Computed values

Calculations on the reaction Mo((CH3)3CN)2(N(CH3)2)2(g) + 2 SiH4(g) → MoSi2(s) + (CH3)3CNH2(g) + CH3C(CH2)CH3(g) + 2 CH3NCH2(g) + 3 H2(g) + NH3(g) with optB88-vdW//rev-vdW-DF2 (remark: this method missed its lab check, putting depositions too far uphill) yield an electronic reaction energy ΔEr of 0.47 eV, a Gibbs free energy change at 200 °C for gaseous reactants and products each at 1 bar of -2.94 eV, a Gibbs free energy change at 300 °C for gaseous reactants and products each at 1 bar of -3.62 eV and a Gibbs free energy change at 400 °C for gaseous reactants and products each at 1 bar of -4.30 eV.

Calculations on the reaction MoOCl4(g) + Si2H6(g) → Mo(s) + 2 SiCl2(g) + 3 H2(g) + 1/2 O2(g) with RPBE//rev-vdW-DF2 (remark: this method missed its lab check, putting depositions too far uphill) yield an electronic reaction energy ΔEr of 2.76 eV, a Gibbs free energy change at 200 °C for gaseous reactants and products each at 1 bar of 0.36 eV, a Gibbs free energy change at 300 °C for gaseous reactants and products each at 1 bar of -0.09 eV and a Gibbs free energy change at 400 °C for gaseous reactants and products each at 1 bar of -0.54 eV.

Calculations on the reaction [RuCl2(CO)3]2(g) + 26/3 SiH2I2(g) → Ru2Si3(s) + 13/3 SiI4(g) + 4/3 SiHCl3(g) + 6 CO(g) + 8 H2(g) with optB88-vdW//rev-vdW-DF2 (remark: this method missed its lab check, putting depositions too far uphill) yield an electronic reaction energy ΔEr of 0.07 eV, a Gibbs free energy change at 200 °C for gaseous reactants and products each at 1 bar of -5.93 eV, a Gibbs free energy change at 300 °C for gaseous reactants and products each at 1 bar of -7.04 eV and a Gibbs free energy change at 400 °C for gaseous reactants and products each at 1 bar of -8.16 eV.

With r2SCAN+rVV10//rev-vdW-DF2, we obtain for the reaction Co(tmeda)Cl2(g) + 3 SiH3CH3(g) → CoSi2(s) + tmeda(g) + SiCl2(g) + 3/2 C2H4(g) + 6 H2(g) (tmeda: tetramethylethylenediamine) (remark: this method missed its lab check, putting depositions too far uphill) an electronic reaction energy ΔEr of 3.09 eV, a Gibbs free energy change at 200 °C for gaseous reactants and products each at 1 bar of -0.51 eV, a Gibbs free energy change at 300 °C for gaseous reactants and products each at 1 bar of -1.13 eV and a Gibbs free energy change at 400 °C for gaseous reactants and products each at 1 bar of -1.77 eV.

Calculations on the overall reaction Co(CO)₄ (g) → Co (s) + 4 CO (g) with rev-vdW-DF2 (remark: this method missed its lab check, putting depositions too far uphill) yield an electronic reaction energy ΔEr of 2.36 eV, a Gibbs free energy change at 200 °C for gaseous reactants and products each at 1 bar of 0.28 eV, a Gibbs free energy change at 300 °C for gaseous reactants and products each at 1 bar of -0.11 eV and a Gibbs free energy change at 400 °C for gaseous reactants and products each at 1 bar of -0.50 eV.

Calculations on the reaction 9/2 Mo3Si(s) + Mo(PF3)6(g) → 17/4 Mo3P(s) + 7/4 MoP(s) + 9/2 SiF4(g) with optB88-vdW//rev-vdW-DF2 (remark: this method missed its lab check, putting depositions too far uphill) yield an electronic reaction energy ΔEr of -15.12 eV, a Gibbs free energy change at 200 °C for gaseous reactants and products each at 1 bar of -17.75 eV, a Gibbs free energy change at 300 °C for gaseous reactants and products each at 1 bar of -18.25 eV and a Gibbs free energy change at 400 °C for gaseous reactants and products each at 1 bar of -18.74 eV.

Calculations on the reaction 1/2 [RhCl(CO)2]2(g) + 1/2 [AlCl3]2(g) + 2 H2(g) → RhAl(s) + 2 CO(g) + 4 HCl(g) with r2SCAN+rVV10//rev-vdW-DF2 (remark: this method missed its lab check, putting depositions too far uphill) yield an electronic reaction energy ΔEr of 3.28 eV, a Gibbs free energy change at 200 °C for gaseous reactants and products each at 1 bar of 1.11 eV, a Gibbs free energy change at 300 °C for gaseous reactants and products each at 1 bar of 0.69 eV and a Gibbs free energy change at 400 °C for gaseous reactants and products each at 1 bar of 0.27 eV.

Calculations on the reaction 3 Mo(PF3)6(g) + 2 SiH2Cl2(g) → Mo3Si(s) + SiCl4(g) + 18 PF3(g) + 2 H2(g) with rev-vdW-DF2 (remark: this method missed its lab check, putting depositions too far uphill) yield an electronic reaction energy ΔEr of 7.75 eV, a Gibbs free energy change at 200 °C for gaseous reactants and products each at 1 bar of -5.80 eV, a Gibbs free energy change at 300 °C for gaseous reactants and products each at 1 bar of -8.33 eV and a Gibbs free energy change at 400 °C for gaseous reactants and products each at 1 bar of -10.82 eV.